Crystal & Symmetry & Case & Method & Remark & Theoretical band gap [eV] & observed \\
\hline
monoclinic K2AlGaSe4 & C2 & - & SCAN+rVV10 & - & 3.05 & - \\
tetragonal Hf2RhAu3 & P4mm & (110) face, 4.9 Å film & HSE06 & - & 0.00 & - \\
Ta3Al2C & P4132 & - & LDA & - & 0.00 & - \\
cubic CoFe & Pm-3m & - & PBEsol+SOC & - & 0.00 & CoFe (phase not stated): band gap = 0 eV (metallic, no gap) \\
rhombohedral SnGeO3 & R-3 & two-dimensional crystal, 2 layers & vdW-DF & - & 2.64 & - \\
rhombohedral TiIr2RhAl4 & R-3m & (11-20) face, 10.7 Å film & HISS & not the ground state & 0.00 & - \\
CaBe2Ge2-type ThCo2P2 & - & - & LDA & - & 0.00 & - \\
tetragonal ScAlGeSe & I-4m2 & - & PBEsol & - & 0.00 & - \\
tetragonal BaMn2C2 & I4/mmm & - & r²SCAN-L & - & 0.00 & - \\
CoPtCuAl5 & P4mm & (110) surface, 4.0 Å film & HSE12s & - & 0.00 & - \\
Na9Ag3Sb4O16 & P2 & - & evGW0@PBEsol & - & 2.46 & - \\
cubic NiSbTe & P213 & (110) face, 8.9 Å film & MS-PBEl & - & 0.00 & - \\
orthorhombic BaCuGa2 & Cmcm & (001) face, 10.6 Å film & HSE06 & - & 0.00 & - \\
alpha-Ga2O3 & R-3c & (0001) surface, 6.7 Å film & PBEsol+D3 & - & 3.07 & bulk Ga2O3 (α, corundum, R-3c): band gap = 5.1 eV \\
HfZr2S6 & P-31m & sheet, 2 layers & HSEsol & - & 1.88 & - \\
Mg2Mn2TeSe3 & Fmm2 & - & HSE06 & not the ground state & 2.37 & - \\